DFT results

At the RPBE level, nitrogen diffusion along the Σ5 (310)[001] symmetric tilt grain boundary in fcc rhodium (remark: the same calculation in r2SCAN missed its lab check) shows a segregation energy from its most stable site in bulk Rh (negative if bound) of -1.18 eV.